Computed values

| Crystal | Space group | Method | Result |
|---|---|---|---|
| monoclinic Ba2EuUO6 | P21/c | r²SCAN | mean net atomic charge of Ba from Bader analysis 1.57 e; mean net atomic charge of Eu from Bader analysis 1.92 e; mean net atomic charge of U from Bader analysis 2.81 e; mean net atomic charge of O from Bader analysis -1.31 e |
| monoclinic Rb6Au2H3Br | C2/m | r2SCAN+rVV10 | mean net atomic charge of Rb from Bader analysis 0.78 e; mean net atomic charge of Au from Bader analysis -0.77 e; mean net atomic charge of H from Bader analysis -0.77 e; mean net atomic charge of Br from Bader analysis -0.84 e |
| rhombohedral Cs2CuAl3F12 | R-3m | r²SCAN | mean net atomic charge of Cs from Bader analysis 0.94 e; mean net atomic charge of Cu from Bader analysis 0.84 e; mean net atomic charge of Al from Bader analysis 2.64 e; mean net atomic charge of F from Bader analysis -0.89 e |
| tetragonal BaRhGe | P4/nmm | r2SCAN+rVV10 | mean net atomic charge of Ba from Bader analysis 0.99 e; mean net atomic charge of Rh from Bader analysis -0.60 e; mean net atomic charge of Ge from Bader analysis -0.39 e |
| Co7Ni5 | Pmm2 | r²SCAN | mean net atomic charge of Co from Bader analysis 0.07 e; mean net atomic charge of Ni from Bader analysis -0.10 e |
| Hf2Ta2Pd | I4/mmm | r²SCAN | mean net atomic charge of Hf from Bader analysis 1.12 e; mean net atomic charge of Ta from Bader analysis -0.36 e; mean net atomic charge of Pd from Bader analysis -1.51 e |
| monoclinic Tl3Ac2BiS6 | C2/m | r2SCAN+rVV10 | mean net atomic charge of Tl from Bader analysis 0.59 e; mean net atomic charge of Bi from Bader analysis 1.36 e; mean net atomic charge of Ac from Bader analysis 2.05 e; mean net atomic charge of S from Bader analysis -1.21 e |
| triclinic CuC3NH4I | P-1 | r2SCAN+rVV10 | mean net atomic charge of N from Bader analysis -1.30 e; mean net atomic charge of H from Bader analysis 0.06 e; mean net atomic charge of Cu from Bader analysis 0.48 e; mean net atomic charge of C from Bader analysis 0.34 e; mean net atomic charge of I from Bader analysis -0.45 e |
| monoclinic GaTi5S8 | Cm | r²SCAN | mean net atomic charge of Ga from Bader analysis 0.69 e; mean net atomic charge of Ti from Bader analysis 1.70 e; mean net atomic charge of S from Bader analysis -1.15 e |
| NaCrHfO4 | Imma | r2SCAN+U | mean net atomic charge of Na from Bader analysis 0.87 e; mean net atomic charge of Cr from Bader analysis 1.85 e; mean net atomic charge of Hf from Bader analysis 2.67 e; mean net atomic charge of O from Bader analysis -1.35 e |
| Cu4Ag2Au5 | C2/m | r²SCAN | mean net atomic charge of Cu from Bader analysis 0.32 e; mean net atomic charge of Ag from Bader analysis 0.12 e; mean net atomic charge of Au from Bader analysis -0.30 e |
| orthorhombic SrCuCrTe3 | Cmcm | r2SCAN+rVV10 | mean net atomic charge of Sr from Bader analysis 1.47 e; mean net atomic charge of Cu from Bader analysis 0.15 e; mean net atomic charge of Cr from Bader analysis 1.04 e; mean net atomic charge of Te from Bader analysis -0.89 e |
| trigonal La2Ga6Al | P-3m1 | r²SCAN | mean net atomic charge of La from Bader analysis 1.35 e; mean net atomic charge of Ga from Bader analysis -0.62 e; mean net atomic charge of Al from Bader analysis 1.01 e |
| YPt3Sn | I4mm | r²SCAN | mean net atomic charge of Y from Bader analysis 1.85 e; mean net atomic charge of Pt from Bader analysis -0.83 e; mean net atomic charge of Sn from Bader analysis 0.63 e |
| tetragonal Mg5Pd4Pt | P4/mmm | r²SCAN | mean net atomic charge of Mg from Bader analysis 1.59 e; mean net atomic charge of Pd from Bader analysis -1.54 e; mean net atomic charge of Pt from Bader analysis -1.80 e |
| RbLaTe4 | P4/nbm | r2SCAN+rVV10 | mean net atomic charge of Rb from Bader analysis 0.79 e; mean net atomic charge of La from Bader analysis 1.70 e; mean net atomic charge of Te from Bader analysis -0.62 e |
| CrPtGa | Cm | r²SCAN | mean net atomic charge of Cr from Bader analysis 0.72 e; mean net atomic charge of Pt from Bader analysis -1.15 e; mean net atomic charge of Ga from Bader analysis 0.43 e |
| CaMgAl | Imma | r²SCAN | mean net atomic charge of Ca from Bader analysis 1.27 e; mean net atomic charge of Mg from Bader analysis 0.95 e; mean net atomic charge of Al from Bader analysis -2.21 e |
| monoclinic NaYMnWO6 | P21 | r2SCAN+U | mean net atomic charge of Na from Bader analysis 0.89 e; mean net atomic charge of Y from Bader analysis 2.26 e; mean net atomic charge of Mn from Bader analysis 1.58 e; mean net atomic charge of W from Bader analysis 3.16 e; mean net atomic charge of O from Bader analysis -1.31 e |
| tetragonal SrLa2GeN | P4/mmm | r2SCAN+rVV10 | mean net atomic charge of Sr from Bader analysis 1.29 e; mean net atomic charge of La from Bader analysis 1.35 e; mean net atomic charge of Ge from Bader analysis -2.12 e; mean net atomic charge of N from Bader analysis -1.87 e |
| La2YGa | Cmcm | r²SCAN | mean net atomic charge of La from Bader analysis 0.67 e; mean net atomic charge of Y from Bader analysis 0.72 e; mean net atomic charge of Ga from Bader analysis -2.05 e |
| orthorhombic CaZn2Al4 | Cmmm | r²SCAN | mean net atomic charge of Ca from Bader analysis 1.38 e; mean net atomic charge of Zn from Bader analysis -1.23 e; mean net atomic charge of Al from Bader analysis 0.27 e |
| monoclinic Ti5Pd5Cu2 | C2/m | r²SCAN | mean net atomic charge of Ti from Bader analysis 1.17 e; mean net atomic charge of Pd from Bader analysis -1.03 e; mean net atomic charge of Cu from Bader analysis -0.35 e |
| CaGeS2 | Pmc21 | r²SCAN | mean net atomic charge of Ca from Bader analysis 1.52 e; mean net atomic charge of Ge from Bader analysis 0.76 e; mean net atomic charge of S from Bader analysis -1.14 e |
| orthorhombic YAuSnTe3 | Cmcm | r2SCAN+rVV10 | mean net atomic charge of Y from Bader analysis 1.83 e; mean net atomic charge of Au from Bader analysis -0.50 e; mean net atomic charge of Sn from Bader analysis 0.80 e; mean net atomic charge of Te from Bader analysis -0.71 e |
| triclinic C22H22N4NiO4 | P-1 | r2SCAN+rVV10 | mean net atomic charge of N from Bader analysis -1.28 e; mean net atomic charge of H from Bader analysis 0.07 e; mean net atomic charge of Ni from Bader analysis 1.34 e; mean net atomic charge of C from Bader analysis 0.33 e; mean net atomic charge of O from Bader analysis -1.23 e |
| Sr2Pt3Ge5 | Ibam | r²SCAN | mean net atomic charge of Sr from Bader analysis 1.40 e; mean net atomic charge of Pt from Bader analysis -1.09 e; mean net atomic charge of Ge from Bader analysis 0.09 e |
| tetragonal NiRhPtZn | I-4m2 | r²SCAN | mean net atomic charge of Ni from Bader analysis 0.35 e; mean net atomic charge of Rh from Bader analysis -0.23 e; mean net atomic charge of Pt from Bader analysis -0.70 e; mean net atomic charge of Zn from Bader analysis 0.57 e |
| monoclinic La2FeC2 | C2/m | r²SCAN | mean net atomic charge of La from Bader analysis 1.47 e; mean net atomic charge of Fe from Bader analysis 0.33 e; mean net atomic charge of C from Bader analysis -1.63 e |
| trigonal Ti2PdBi | P-3m1 | r2SCAN+rVV10 | mean net atomic charge of Ti from Bader analysis 0.81 e; mean net atomic charge of Pd from Bader analysis -1.41 e; mean net atomic charge of Bi from Bader analysis -0.21 e |
| orthorhombic MgSc2S3 | Pnma | r²SCAN | mean net atomic charge of Mg from Bader analysis 1.71 e; mean net atomic charge of Sc from Bader analysis 1.63 e; mean net atomic charge of S from Bader analysis -1.66 e |
| cubic Na2PtH6 | Fm-3m | r²SCAN | mean net atomic charge of Na from Bader analysis 0.87 e; mean net atomic charge of Pt from Bader analysis -0.02 e; mean net atomic charge of H from Bader analysis -0.29 e |